{"formula": "orthorhombic tantalum(V) nitride", "case": "interstitial K atom", "xc": "r2SCAN with HSE06 band edges", "remark": "a lower state may be missing", "highest stable charge state [e]": 1, "lowest stable charge state [e]": 0.00}
{"formula": "Mg3CdTe4", "sg": "P-43m", "case": "Li on the Cd site, alloy with an ordered atomic arrangement", "xc": "r2SCAN+rVV10 with HSE06 band edges", "remark": "a further charge may be stable; this method missed its lab check", "highest stable charge state [e]": 0.00, "lowest stable charge state [e]": -1}
{"formula": "Ge4SeS3", "sg": "P-1", "case": "Ir on Ge's site, an ordered alloy, on the 2i site with 2 S + 1 Se neighbours at a mean 2.48 Å", "xc": "r2SCAN+rVV10 with HSE06 band edges", "highest stable charge state [e]": 1, "lowest stable charge state [e]": -3}
{"formula": "2H-MoTe2", "sg": "P63/mmc", "case": "Mg on Mo's site", "xc": "r2SCAN+rVV10 with HSE06 band edges", "remark": "a charge may not be stable", "highest stable charge state [e]": 1}
{"formula": "Al8SbAs7", "sg": "F-43m", "case": "F on As's site, an ordered alloy, on the 24g site with 4 Al neighbours at a mean 2.47 Å", "xc": "r2SCAN with HSE06 band edges", "highest stable charge state [e]": 2, "lowest stable charge state [e]": 0.00}
{"formula": "stibnite Sb2S3", "sg": "Pnma", "case": "Si on Sb's site, on the 4c site with 5 S neighbours at a mean 2.70 Å", "xc": "DD-RSH-CAM", "remark": "this method missed its lab check", "highest stable charge state [e]": 1, "lowest stable charge state [e]": -1}
{"formula": "Ga7AlAs8", "sg": "F-43m", "case": "Pd on the Al site, alloy with an ordered atomic arrangement", "xc": "HSE", "highest stable charge state [e]": 1}
{"formula": "cubic SrTiO3", "sg": "Pm-3m", "case": "Ba on Ti's site", "xc": "r2SCAN with HSE06 band edges", "remark": "a further charge may be stable", "highest stable charge state [e]": 0.00, "lowest stable charge state [e]": -2}
{"formula": "fluorite ceria", "case": "Se on the O site", "xc": "DD-RSH-CAM", "remark": "a further charge may be stable", "highest stable charge state [e]": 6, "lowest stable charge state [e]": 0.00}
{"formula": "cubic boron arsenide", "case": "interstitial Pt atom", "xc": "HSE", "remark": "a lower state may be missing; a further charge may be stable; this method missed its lab check", "highest stable charge state [e]": 1, "lowest stable charge state [e]": 0.00}
{"formula": "Al7BN8", "sg": "Cm", "case": "Ni on B's site, an ordered alloy", "xc": "DD-RSH-CAM", "remark": "a charge may not be stable; a further charge may be stable; this method missed its lab check", "highest stable charge state [e]": 3, "lowest stable charge state [e]": -2}
{"formula": "MgZn7Se8", "sg": "F-43m", "case": "Mo on the Mg site, alloy with an ordered atomic arrangement", "xc": "HSE", "highest stable charge state [e]": 2, "lowest stable charge state [e]": 0.00}
{"formula": "cubic Y2O3", "sg": "Ia-3", "case": "Ca on Y's site, on the 8a site with 6 O neighbours at a mean 2.28 Å", "xc": "HSE", "remark": "not checked against measurements", "highest stable charge state [e]": 1}
{"formula": "BiSbTe3", "sg": "P2/m", "case": "Be on the Bi site, alloy with an ordered atomic arrangement", "xc": "DD-RSH-CAM", "remark": "this method missed its lab check", "highest stable charge state [e]": 0.00, "lowest stable charge state [e]": -1}
{"formula": "HfZrO4 (HZO)", "sg": "P21", "case": "Ca on the Zr site, alloy with an ordered atomic arrangement", "xc": "r2SCAN with HSE06 band edges", "remark": "a further charge may be stable", "highest stable charge state [e]": 0.00, "lowest stable charge state [e]": -2}
{"formula": "zinc-blende CdS", "sg": "F-43m", "case": "interstitial Pt", "xc": "r2SCAN with HSE06 band edges", "remark": "a lower state may be missing; a further charge may be stable", "highest stable charge state [e]": 2, "lowest stable charge state [e]": 0.00}